monoclinic (P21/c) ZrO2 with Ge on 6.25% of the cation sites, with the dopants filling adjacent cation planes in turn, normal to the polar phase's b axis, stress-free, Zr30Ge2O64 cell by r²SCAN (remark: not checked against measurements) => energy relative to the polar orthorhombic Pca2_1 phase -42.5 meV per formula unit
baddeleyite-type (P21/c) ZrO2 with Si substituting 6.25% of the cations and uncompensated vacancies on 1.56% of the O sites, stress-free, one quasi-random Zr30Si2O63 cell by HSE06 on r2SCAN+rVV10 geometries (remark: not checked against measurements) => energy relative to the polar orthorhombic Pca2_1 phase -57.3 meV per formula unit
antipolar orthorhombic (Pbca) Hf0.5Zr0.5O2 with Y on 12.5% of the cation sites and Ta on 12.5% of the cation sites, stress-free, one quasi-random Hf12Zr12Y4Ta4O64 cell by GGA-PBEsol (remark: not checked against measurements) => energy relative to the polar orthorhombic Pca2_1 phase -11.9 meV per formula unit
monoclinic (P21/c) ZrO2 with Lu on 6.25% of the cation sites and Nb on 6.25% of the cation sites, stress-free, one quasi-random Zr28Lu2Nb2O64 cell by GGA-PBEsol (remark: not checked against measurements) => energy relative to the polar orthorhombic Pca2_1 phase -48.9 meV per formula unit
antipolar Pbca-HfO2 with 3.12% of the host cations replaced by cobalt and 1.56% of the oxygen sites left vacant to compensate, stress-free, one quasi-random Hf31CoO63 cell by DFT-LDA (remark: not checked against measurements) => energy relative to the polar orthorhombic Pca2_1 phase -15.4 meV per formula unit
monoclinic (P21/c) ZrO2 with Al on 12.5% of the cation sites, Ti on 6.25% of the cation sites and compensating vacancies on 3.12% of the O sites, stress-free, one quasi-random Zr26Al4Ti2O62 cell by DFT-LDA (remark: not checked against measurements) => energy relative to the polar orthorhombic Pca2_1 phase -48.8 meV per formula unit
cation–anion co-doped tetragonal ZrO2 (P42/nmc) with Sc on 3.12% of cation sites and F on 1.56% of anion sites, stress-free, one quasi-random Zr31ScO63F cell by DFT-LDA (remark: the same calculation in r2SCAN+rVV10 missed its lab check) => energy relative to the polar orthorhombic Pca2_1 phase 15.5 meV per formula unit
monoclinic (P21/c) HfO2 with In on 6.25% of the cation sites and Ta on 6.25% of the cation sites, stress-free, one quasi-random Hf28In2Ta2O64 cell by r2SCAN+rVV10 (remark: not checked against measurements) => energy relative to the polar orthorhombic Pca2_1 phase -37.2 meV per formula unit
tetragonal P42/nmc Hf0.5Zr0.5O2 with Gd and Ta substituting 3.12% and 3.12% of the cations, respectively, stress-free, one quasi-random Hf15Zr15GdTaO64 cell by HSE06 on r2SCAN+rVV10 geometries (remark: the same calculation in r2SCAN+rVV10 missed its lab check) => energy relative to the polar orthorhombic Pca2_1 phase 48.0 meV per formula unit
antipolar Pbca polymorph of HfO2 co-substituted with gadolinium (12.5% of metal sites) and germanium (6.25% of metal sites) and compensated by oxygen vacancies (3.12% of oxygen sites), stress-free, one quasi-random Hf26Gd4Ge2O62 cell by DFT-LDA (remark: not checked against measurements; a more distorted form of the stress-free antipolar phase is lower) => energy relative to the polar orthorhombic Pca2_1 phase 0.6 meV per formula unit